{"formula": "YSeI", "sg": "Pmmn", "xc": "SCAN+rVV10", "computed E_gap [eV]": 2.57}
{"formula": "open-framework Si (Si24)", "sg": "Cmcm", "case": "+0.8% uniaxial strain along [010]", "xc": "BEEF-vdW", "min. optical phonon freq. at Γ (imag. as negative) [cm⁻¹]": 55.10}
{"formula": "Pd4InGaAl4", "sg": "C2/m", "case": "-3% uniaxial strain along [001], other dimensions held", "xc": "DFT-PBEsol", "min. optical phonon freq. at Γ (imag. as negative) [cm⁻¹]": 58.44}
{"formula": "Mg3Pt6CoNi2", "sg": "C2/m, #12", "xc": "MACE-MPA-0 (machine-learned potential)", "average volume per atom [Å³ per atom]": 14.5}
{"formula": "MnPt", "sg": "Pmma, #51", "xc": "PET-OMat-S (machine-learned potential)", "remark": "doubtful: it relaxed to a cell whose proportions differ from the given one's by over 8%", "maximum phonon frequency at Γ (simulation cell) [cm⁻¹]": 226.4}
{"formula": "GeSi3", "sg": "P-4m2, #115", "xc": "r²SCAN-L", "average volume per atom [Å³ per atom]": 20.7}
{"formula": "TiMoAu", "sg": "P4/nmm, #129", "xc": "HISS+SOC", "average volume per atom [Å³ per atom]": 15.9}
{"formula": "In2Ga2As3Sb", "sg": "Amm2, #38", "case": "fixed In2Ga2P3Sb cell", "xc": "DFT-HSE06", "min. optical phonon freq. at Γ (imag. as negative) [cm⁻¹]": 26.77}